First-principles data

ordered AlP0.4As0.6(11-20) surface [R3m], t_film = 8.0 Å / rSCAN / electron affinity χ 4.30 eV
ordered Hf0.25Zr0.5Ti0.25O2 [Cmm2], point defect Ti_Zr⁰ (site 1 of 2), 24-atom supercell / PBE / calculated largest gap near EF 2.459 eV / calculated energy separation between the highest filled and lowest empty states 2.459 eV
MgTa2O6 [Pmn21], (110) surface, 8.9 Å film / HSE06@PBE / electron affinity χ 4.57 eV
CaMgF4 [Cmmm], Ag substituting for Mg, 1 in 4 / revPBE+D3(BJ) / M_tot per cell 1 Bohr magnetons / maximum local spin moment 0.567 Bohr magnetons
NaLi2N3C3O3 [Cm] / MACE-MPA-0+D3(BJ) (machine-learned potential) / formation enthalpy -1.12 eV atom⁻¹
zinc silicon nitride(11-20) surface [R3m], t_film = 7.6 Å / HSE06@PBE / E_vac − E_VBM 6.50 eV
SnCuO2 [Pm], neutral Cu vacancy (site 2 of 3), 24-atom cell / PBE (remark: doubtful: the average over energy may be far from the value at the Fermi level itself, and can even change the other way) / N(E) within ~0.4 eV of EF 0.404 states/eV per atom
TlI [Cmcm] / r2SCAN / calculated largest gap near EF 2.567 eV / calculated energy separation between the highest filled and lowest empty states 2.567 eV; vs experiment: band gap 2.79 eV
lithium niobite [P6_3/mmc] / r2SCAN+D3(BJ)-ATM (remark: doubtful: it includes the strain energy of another functional's geometry) / formation enthalpy -2.64 eV atom⁻¹
ZrGeSb(101) surface [P4/nmm], t_film = 6.9 Å / PBEsol / electron work function 4.61 eV
α-quartz SiO2 [P3221], (0001) surface, 5.5 Å film / r2SCAN / electron affinity χ 4.38 eV; vs experiment: SiO2 (phase not stated): electron affinity 0.9 eV
anti-CdI2-type dititanium monoxide / PBEsol / formation enthalpy -1.93 eV atom⁻¹
rock-salt zirconium(III) nitride(110) surface [Fm-3m], t_film = 6.5 Å / PBEsol (remark: doubtful: it includes the strain energy of another functional's geometry) / surface energy σ 2.92 J/m2
IrTe2 [P-3m1], (10-11) surface, 8.6 Å film / PBE / mean nearest-neighbor separation 2.616 angstrom / film thickness (nucleus to nucleus) 6.292 angstrom / minimum atomic pair distance r_min 2.568 angstrom
α-wolfram(111) surface, t_film = 6.4 Å / PBE / surface energy σ 3.69 J/m2; vs experiment: W (bcc, Im-3m): mean surface energy 2.8 J/m²
SrPtIn2(001) surface [Cmcm], t_film = 4.0 Å / PBEsol (remark: doubtful: it includes the strain energy of another functional's geometry) / surface energy σ 1.11 J/m2
ordered Ga0.75Al0.25N [P3m1], point defect C_N (site 3 of 4), 1 out of 16 / r2SCAN (remark: doubtful: it includes the strain energy of another functional's geometry) / substitution energy E_sub 4.62 eV
NaCuZn2H6 [Fm-3m] / PBE / average volume per atom 9.3 Å³ per atom
InBP2 [R3m], (11-20) surface, 5.5 Å film / PBE / surface energy σ 0.08 J/m2
In5AlP6 [Pm], point defect Cd_In (site 2 of 5), 1 out of 10 / PBE / substitution energy E_sub 0.97 eV
fcc cobalt metal(110) surface, t_film = 20.0 Å / PBEsol / electron work function 4.50 eV; vs experiment: Co (fcc, Fm-3m): work function 5 eV
2H-tungsten(IV) sulfide, free-standing 2D crystal, 1-layer / rev-vdW-DF2 / mh* (harmonic average over directions) 0.424 m₀
wurtzite aluminium nitride, point defect V_N⁰, Al-rich limit, 36-atom supercell / r2SCAN / energy of formation 3.50 eV
indium metal(110) surface [I4/mmm], t_film = 9.7 Å / PBE / calculated VBM–CBM gap 0.00 eV; vs experiment: bulk In (I4/mmm): band gap 0 eV (a metal, no gap)